Simulation summary

* [Ru(C6H6O7)(H2O)4]+ in water, octahedral, doublet, ligand bound by 1 alcohol O and 1 carboxyl O, protonated at carboxyl O ×2; ligand, in any protonation state: citrate: B3LYP-D4/C-PCM with no outer waters bond length from Ru to the ligand's alcohol O 1.915 Å, bond distance between the ruthenium centre and the carboxyl O donor atom 2.042 Å, shortest Ru–OH2 bond length 2.052 Å, length of the longest ruthenium–water bond 2.140 Å